Simulation summary

According to rev-vdW-DF2, the band of the O-H stretch of OH bonded to Si (one mode per cell) at the reacting site after the step O-HfCl3* + glycol → O-HfCl2(OCH2CH2OH)* + HCl (earlier: HfCl4 binds at O-H and loses Cl as HCl) on α-cristobalite SiO2(101) with 4.9 single silanols per nm² (1.6 nm² cell) (remark: the product may have lower forms) has an average length of the stretching bonds of 0.973 Å.